First-principles data

Task: estimate the r2SCAN result for a 4H-SiC crystal grown in hydrogen (10^−1 bar, 2200 °C, anion share 1) with Al incorporated at 10^16.4 cm⁻³ and then heat-treated at 1200 °C (remark: hydrogen from H2 or its compound with the anion, whichever gives it the lower chemical potential).
Answer: log10 of the free hole concentration p in cm⁻³ 16.27, acceptor binding energy 0.160 eV, log₁₀(compensating charge density/cm⁻³) 13.71 and supersaturation expressed as a chemical potential difference -2.78 eV

Q: What does RPBE give for a (210)-oriented surface of L21 MnCo2Ge?
A: The RPBE adsorption energy of C is 0.66 eV.

Task: estimate the PBE-D3 result for GeH(OiPr)3, 200 °C.
Answer: reaction energy (oxide surface) -0.18 eV, log₁₀ of the oxide selectivity S_oxide 1.33, log10 of the saturation exposure for the hole, in Pa·s 5.62 and log₁₀(fraction of the slower surface coated) -0.88

Q: What does r2SCAN meta-GGA give for ReZrGe in P-62m?
A: The average volume per atom is 17 Å³/atom.

Task: estimate the r2SCAN+rVV10 result for RuKAs in P4/nmm.
Answer: total magnetic moment per atom 0.0 μB per atom

Task: estimate the r2SCAN meta-GGA result for UPoO in P4/nmm.
Answer: formation energy per atom -2.3 eV per atom

Q: What does r2SCAN+rVV10 give for Zn8Cs2O9 in R-3m?
A: The formation energy per atom is -1.5 eV per atom.

Task: estimate the Band-to-band tunnelling model with HSE06 gap and PBE momentum matrix elements result for a 22 µm thick 3C-GaN layer doped at 2 × 10¹⁵ cm⁻³ (remark: an upper limit).
Answer: log10 of the tunneling current density at breakdown -20 A/cm²